Computed values

theta-aluminum oxide, fluorine-fluorine pair (FO–FO), charge +1, spin 1/2, on the O site with 3 Al at a mean 1.83 Å and the O site with 3 Al at a mean 1.79 Å, about C1 symmetry, nucleus: F with 3 Al at 1.85 to 2.12 Å, part of the defect, 1.85 Å from the atom with the most spin
functional: HSE06
remark: this charge is never the stable one; in a test radical the isotropic part was over 25% off the all-electron value
isotropic ¹⁹F hyperfine coupling a: 728 MHz
axial ¹⁹F hyperfine coupling b (A∥ = a + 2b): 54.1 MHz

hexagonal germania, fluorine-fluorine pair (FO–FO), charge +1, spin 1/2, about C1 symmetry, nucleus: F with 1 Ge at 1.72 Å, part of the defect, 3.2 Å from the atom with the most spin
functional: HSE06
remark: this charge is never the stable one; in a test radical the isotropic part was over 25% off the all-electron value
isotropic ¹⁹F hyperfine coupling a: 4.35 MHz
axial ¹⁹F hyperfine coupling b (A∥ = a + 2b): 1.56 MHz

monoclinic zirconium dioxide, fluorine-calcium pair (FO–CaZr), charge 0, spin 1/2, on the O site with 3 Zr at a mean 2.09 Å, about C1 symmetry, nucleus: F with 2 Zr at 2.11 to 2.25 Å and 1 Ca at 2.23 Å, part of the defect, 2.95 Å from the atom with the most spin
functional: r2SCAN on HSE06 geometries
remark: this charge is never the stable one; in a test radical the isotropic part was over 25% off the all-electron value
isotropic ¹⁹F hyperfine coupling a: -0.38 MHz
axial ¹⁹F hyperfine coupling b (A∥ = a + 2b): 2.97 MHz

baddeleyite-type hafnia, fluorine-niobium pair (F_i–Nb_Hf), charge -2, spin 1, about C1 symmetry, nucleus: F with 3 Hf at 2.19 to 2.40 Å and 5 O at 2.28 to 2.51 Å, part of the defect, 3.26 Å from the atom with the most spin
functional: PBEsol on HSE06 geometries
remark: in a test radical the isotropic part was over 25% off the all-electron value
isotropic ¹⁹F hyperfine coupling a: 3.36 MHz
axial ¹⁹F hyperfine coupling b (A∥ = a + 2b): 2.88 MHz

HfZrO4 (space group Pc), C on O's site next to F on O's site, polar orthorhombic phase, Hf and Zr in alternate (001) planes, charge 0, spin 1/2, on the O site with 1 Hf and 2 Zr at a mean 2.11 Å and the O site with 2 Hf and 2 Zr at a mean 2.19 Å, about C1 symmetry, nucleus: F with 2 Zr at 2.20 to 2.28 Å, 1 Hf at 2.26 Å and 1 O at 2.44 Å, part of the defect, 2.82 Å from the atom with the most spin
functional: HSE06
remark: this charge is never the stable one; in a test radical the isotropic part was over 25% off the all-electron value
isotropic ¹⁹F hyperfine coupling a: -4.54 MHz
axial ¹⁹F hyperfine coupling b (A∥ = a + 2b): 2.59 MHz

bixbyite indium(III) oxide, fluorine-zirconium pair (F_i–Zr_In), charge +1, spin 1/2, on the In site with 6 O at a mean 2.19 Å, about C1 symmetry, nucleus: F with 1 Zr at 2.09 Å, 1 In at 2.17 Å and 1 O at 2.23 Å, part of the defect, 2.23 Å from the atom with the most spin
functional: PBEsol on HSE06 geometries
remark: a lower, rearranged state exists; in a test radical the isotropic part was over 25% off the all-electron value
isotropic ¹⁹F hyperfine coupling a: 68.4 MHz
axial ¹⁹F hyperfine coupling b (A∥ = a + 2b): 168 MHz

β-Ga2O3 (space group C2/m), F on O's site next to Zn on Ga's site, charge +1, spin 1/2, on the Ga site with 4 O at a mean 1.84 Å and the O site with 3 Ga at a mean 1.91 Å, about C1 symmetry, nucleus: F with 1 Zn at 2.02 Å and 2 Ga at 2.07 to 2.10 Å, part of the defect, 3.1 Å from the atom with the most spin
functional: HSE06
remark: in a test radical the isotropic part was over 25% off the all-electron value
isotropic ¹⁹F hyperfine coupling a: -4.16 MHz
axial ¹⁹F hyperfine coupling b (A∥ = a + 2b): 3.40 MHz

hexagonal lanthana (space group P-3m1, No. 164), nitrogen-fluorine pair (NO–FO), charge -1, spin 1/2, on the O site with 6 La at a mean 2.73 Å and the O site with 4 La at a mean 2.39 Å, about Cs symmetry, nucleus: F with 6 La at 2.73 to 2.87 Å and 5 O at 3.02 to 3.10 Å, part of the defect, 5.04 Å from the atom with the most spin
functional: DD-PBE0 on HSE06 geometries
remark: this charge is never the stable one; the defect's images may have set the spin's place
isotropic ¹⁹F hyperfine coupling a: -0.47 MHz
axial ¹⁹F hyperfine coupling b (A∥ = a + 2b): 2.49 MHz
net spin on the atom (in its Voronoi cell): 0.015 electrons

cubic yttria, vacancy-fluorine pair (VY–FO), charge -1, spin 1/2, on the Y site with 6 O at a mean 2.28 Å, about C1 symmetry, nucleus: F with 3 Y at 2.26 to 2.41 Å, part of the defect, 5.05 Å from the atom with the most spin
functional: PBEsol on HSE06 geometries
remark: this charge is never the stable one; in a test radical the isotropic part was over 25% off the all-electron value
isotropic ¹⁹F hyperfine coupling a: 0.03 MHz
axial ¹⁹F hyperfine coupling b (A∥ = a + 2b): 0.42 MHz

hafnon (hafnium orthosilicate), silicon-fluorine pair (SiHf–FO), charge +2, spin 1/2, about C1 symmetry, nucleus: F with 1 Si at 1.64 Å and 1 Hf at 2.47 Å, part of the defect, 2.82 Å from the atom with the most spin
functional: HSE06
remark: in a test radical the isotropic part was over 25% off the all-electron value
isotropic ¹⁹F hyperfine coupling a: -8.48 MHz
axial ¹⁹F hyperfine coupling b (A∥ = a + 2b): 2.72 MHz

rutile stannic oxide, fluorine-aluminum pair (FO–AlSn), charge +1, spin 1/2, about Cs symmetry, nucleus: F with 2 Sn at 2.18 to 2.19 Å and 1 Al at 2.21 Å, part of the defect, 2.98 Å from the atom with the most spin
functional: PBEsol on HSE06 geometries
remark: in a test radical the isotropic part was over 25% off the all-electron value
isotropic ¹⁹F hyperfine coupling a: -5.31 MHz
axial ¹⁹F hyperfine coupling b (A∥ = a + 2b): -0.38 MHz

4H-silicon carbide (space group P63mc, No. 186), fluorine-beryllium pair (FC–BeSi), 4H polytype, charge 0, spin 1/2, on the hexagonal site of Si and the quasi-cubic site of C, about C1 symmetry, nucleus: F with 2 Si at 1.85 Å, part of the defect, 2.58 Å from the atom with the most spin
functional: HSE06
remark: this charge is never the stable one; in a test radical the isotropic part was over 25% off the all-electron value
isotropic ¹⁹F hyperfine coupling a: 1444 MHz
axial ¹⁹F hyperfine coupling b (A∥ = a + 2b): 58.4 MHz